a shorted capacitor of tetragonal (P4mm) PbZr0.5Ti0.5O3 (001) between Pd(001) electrodes, 17 cation planes thick, ending in (Zr,Ti)O2, ordered alloy, fcc Pd strained to fit the film, abrupt single-domain model | PBEsol on r2SCAN+rVV10 geometries (remark: the same calculation in HSE06 missed its lab check; sensitive to spin) | conduction-band offset from the electrode Fermi level (P away from the interface) 1.46 eV | electron barrier height for polarization directed toward the interface 0.37 eV | Φp (P pointing away from the interface) 0.95 eV | depth of the valence-band maximum below the electrode Fermi level (P toward the interface) 2.03 eV